First-principles data

* amorphous Si3N4 with 4.3 NH2 and 4.3 NH per nm², reaction N-H* + MoO2(acac)2 → N-MoO2(acac)* + Hacac (MoO2(acac)2 = bis(acetylacetonato)dioxomolybdenum), 2.33 nm² cell, gas at 10 Pa: transition-state theory on ωB97M-V//r2SCAN+rVV10 (remark: not checked against measurements; its edge-sharing tetrahedra may be unusually reactive; one patch of a glass that a learned potential made; the slab has a lower form) activation energy from the local Arrhenius slope for gaseous product desorption at 250 °C 0.73 eV, log10[k_des(product) (s⁻¹)] at 250 °C 11.3
* amorphous SiO2 with 4.1 OH per nm², reaction [C2H2N3]* + Hf(NMe2)4 → NMe2* + [C2H2N3]Hf(NMe2)3 (Hf(NMe2)4 = tetrakis(dimethylamido)hafnium) at a full inhibitor layer of 1,2,4-triazole (bound by triazole + OH* → C2H2N3* + H2O; 3.4 per nm²), 1.45 nm² cell, gas at 10 Pa: transition-state theory on ωB97M-V//r2SCAN+rVV10 (remark: not checked against measurements; one patch of a glass that a learned potential made; the slab has a lower form; with estimated vibrations) activation energy from the local Arrhenius slope for gaseous product desorption at 250 °C 1.05 eV, log10[k_des(product) (s⁻¹)] at 250 °C 10.2
* amorphous Al₂O₃ with 7.2 OH/nm², reaction OH* + benzotriazole → C6H4N3* + H2O, 1.11 nm² cell, gas at 10 Pa: transition-state theory on rev-vdW-DF2//r2SCAN+rVV10 (remark: not checked against measurements; one patch of a glass that a learned potential made; other bonds change too; the slab has a lower form) activation energy from the local Arrhenius slope for gaseous product desorption at 250 °C 0.71 eV, log10[k_des(product) (s⁻¹)] at 250 °C 10.4
* amorphous HfO₂ with 6.7 OH/nm², reaction [C4H10O3P]H* + HfI4 → [C4H10O3P]HfI3* + HI at a full inhibitor layer of butylphosphonic acid (bound by BuPO3H2 + OH* → PC4H10O3* + H2O; 3.3 per nm²), 1.19 nm² cell, gas at 10 Pa: transition-state theory on HSE06-D3(BJ)//r2SCAN+rVV10 (remark: not checked against measurements; one patch of a glass that a learned potential made; with estimated vibrations) activation energy from the local Arrhenius slope for gaseous product desorption at 250 °C 0.58 eV, log10[k_des(product) (s⁻¹)] at 250 °C 9.9